Mg3Pt5 in Cmmm / DFT (r2SCAN) / incompressibility: 169 GPa
CCaCsFO3 in P-62m / DFT (r2SCAN) / crystal density: 3.70 g/cm³ / signed distance to the hull of all other phases (positive above): -28 meV atom⁻¹ / cohesive energy of the solid: 5.44 eV per atom
As2BaCu2 in I4/mmm / DFT (r2SCAN) / net magnetic moment μ: 0.00 Bohr magnetons per atom
half-Heusler PtSnTi, temperature: 300 / Boltzmann equation in PET-OMat, on a structure that the potential relaxed and DFT didn't / relative weight of the Wigner coherence term in κ_lat at 300 K (BTE with an ML interatomic potential): 0.48 % / 4ph share of the total scattering rate of heat-carrying phonons at 300 K (phonon BTE with an ML potential): 5.6 % / phonon MFP at 50% of cumulative κ_L at 300 K from the Boltzmann transport equation with an MLIP: 179.9 nm / a-axis lattice thermal conductivity at 300 K (BTE, machine-learned potential): 17.56 W/(m·K) / lattice thermal conductivity κ_b at 300 K from BTE calculations with an ML potential: 17.56 W/(m·K) / lattice thermal conductivity along the c axis at 300 K (BTE, MLIP): 17.56 W/(m·K)